Calculated properties

crystal & system & functional & remark & result \\
\hline
gaseous HOBr & name: hypobromous acid & binary-encounter-Bethe (BEB) theory on G0W0 levels//ωB97X-D3(BJ) & this method missed its lab check & peak electron-impact TICS 6.04 Å² \\
gaseous LaCl2(OEt) & name: dichloro(ethoxo)lanthanum & binary-encounter-Bethe (BEB) theory on G0W0 levels//ωB97X-D3(BJ) & not checked against measurements & peak electron-impact TICS 20.4 Å²; electron kinetic energy at the ionisation cross-section peak (E_peak) 71 eV \\
gaseous MoO2HCl & name: chlorohydridodioxomolybdenum & binary-encounter-Bethe (BEB) theory on G0W0 levels//ωB97X-D3(BJ) & not checked against measurements & peak electron-impact TICS 10.7 Å²; electron kinetic energy at the ionisation cross-section peak (E_peak) 84 eV \\
gaseous Rh(acac) & name: (acetylacetonato)rhodium & binary-encounter-Bethe (BEB) theory on G0W0 levels//ωB97X-D3(BJ) & not checked against measurements; a ground state's spin is unsure; spin-contaminated & peak electron-impact TICS 24.6 Å²; electron kinetic energy at the ionisation cross-section peak (E_peak) 76 eV \\
gaseous MnOBr2 & name: dibromooxomanganese & binary-encounter-Bethe (BEB) theory on G0W0 levels//ωB97X-D3(BJ) & not checked against measurements & peak electron-impact TICS 12.6 Å²; electron kinetic energy at the ionisation cross-section peak (E_peak) 74 eV \\
gaseous GeCl4(NHMe2) & name: tetrachloro(dimethylamine)germanium & binary-encounter-Bethe (BEB) theory on Hartree-Fock orbitals with an ωB97M-V threshold & this method missed its lab check & peak electron-impact TICS 22.7 Å² \\
gaseous GeH3F & name: fluorogermane & binary-encounter-Bethe (BEB) theory on G0W0 levels//ωB97X-D3(BJ) & this method missed its lab check & peak electron-impact TICS 5.29 Å² \\
gaseous Ga(OAc)3 & name: tris(acetato)gallium & binary-encounter-Bethe (BEB) theory on G0W0 levels//ωB97X-D3(BJ) & this method missed its lab check & peak electron-impact TICS 25.8 Å² \\
gaseous RuO & name: ruthenium monoxide & binary-encounter-Bethe (BEB) theory on G0W0 levels//ωB97X-D3(BJ) & not checked against measurements & peak electron-impact TICS 8.33 Å²; electron kinetic energy at the ionisation cross-section peak (E_peak) 77 eV \\
gaseous PdCp & name: (cyclopentadienyl)palladium & binary-encounter-Bethe (BEB) theory on G0W0 levels//ωB97X-D3(BJ) & not checked against measurements; a structure keeps a stray imaginary mode & peak electron-impact TICS 20.3 Å²; electron kinetic energy at the ionisation cross-section peak (E_peak) 72 eV \\
gaseous SiI3 & name: triiodosilyl radical & binary-encounter-Bethe (BEB) theory on G0W0 levels//ωB97X-D3(BJ) & this method missed its lab check & peak electron-impact TICS 20.3 Å² \\
gaseous GaEt2Cl & name: chlorodiethylgallium & binary-encounter-Bethe (BEB) theory on Hartree-Fock orbitals with an ωB97M-V threshold & this method missed its lab check & peak electron-impact TICS 17.2 Å² \\
gaseous BF(NH2)2 & name: diaminofluoroborane & binary-encounter-Bethe (BEB) theory on G0W0 levels//ωB97X-D3(BJ) & this method missed its lab check & peak electron-impact TICS 8.16 Å² \\
gaseous Sb(CF3)Cl2 & name: dichloro(trifluoromethyl)antimony & binary-encounter-Bethe (BEB) theory on Hartree-Fock orbitals with an ωB97M-V threshold & this method missed its lab check & peak electron-impact TICS 13.3 Å² \\
gaseous SnI3 & name: tin triiodide & binary-encounter-Bethe (BEB) theory on G0W0 levels//ωB97X-D3(BJ) & this method missed its lab check & peak electron-impact TICS 21.2 Å² \\
gaseous SiF2ClI & name: chlorodifluoroiodosilane & binary-encounter-Bethe (BEB) theory on Hartree-Fock orbitals with an ωB97M-V threshold & this method missed its lab check & peak electron-impact TICS 11.4 Å² \\